tetragonal Al3Zr in I4/mmm, No. 139, chlorine displaced off-center from the zirconium lattice site, tetragonal D0₂₃ phase, Pearson symbol tI16 / PBEsol + defect scattering theory (remark: not checked against measurements) / average residual resistivity per at.% over crystal directions, dilute limit: 54.1 μΩ cm per at.%
cubic Al3Sc in Pm-3m, No. 221, sulfur interstitial / PBEsol + defect scattering theory (remark: not checked against measurements; a host atom left its site as it relaxed) / residual resistivity increase per at.% of defects, dilute limit: 22.3 μΩ cm per at.%
tetragonal Mo5Si3 in I4/mcm, No. 140, nitrogen displaced off-center from the molybdenum lattice site, crystallographic Mo site with multiplicity 4 and Wyckoff letter b / r2SCAN + defect scattering theory (remark: not checked against measurements) / average residual resistivity per at.% over crystal directions, dilute limit: 50.6 μΩ cm per at.% / a-axis residual resistivity per atomic percent in the dilute limit: 44.6 μΩ cm per at.% / Δρ_0,c per at.% in the dilute limit: 62.6 μΩ cm per at.%
CoSi2 in Fm-3m, off-center Ta on Co's site / r2SCAN + defect scattering theory (remark: not checked against measurements) / residual resistivity increase per at.% of defects, dilute limit: 18.7 μΩ cm per at.%
Pd2Al3 in P-3m1, off-center C on Al's site, the 1a Al site / r2SCAN + defect scattering theory (remark: not checked against measurements) / average residual resistivity per at.% over crystal directions, dilute limit: 13.4 μΩ cm per at.% / a-axis residual resistivity per atomic percent in the dilute limit: 9.81 μΩ cm per at.% / Δρ_0,c per at.% in the dilute limit: 20.6 μΩ cm per at.%
cubic RuAl in Pm-3m, No. 221, copper on the ruthenium site / r2SCAN + defect scattering theory (remark: not checked against measurements) / residual resistivity increase per at.% of defects, dilute limit: 3.56 μΩ cm per at.%
monoclinic CuAl in C2/m, No. 12, ruthenium on the aluminum site, 4i Wyckoff site of Al, closest atom Cu at a distance of 2.43 Å, unit cell with β = 125° / PBEsol + defect scattering theory (remark: not checked against measurements) / average residual resistivity per at.% over crystal directions, dilute limit: 24.4 μΩ cm per at.%
tetragonal MoSi2 in I4/mmm, No. 139, tantalum on the molybdenum site / RPBE + defect scattering theory (remark: not checked against measurements; only the initial slope, as a whole at.% may add far less; may not be converged with the cell's size) / average residual resistivity per at.% over crystal directions, dilute limit: 25.4 μΩ cm per at.%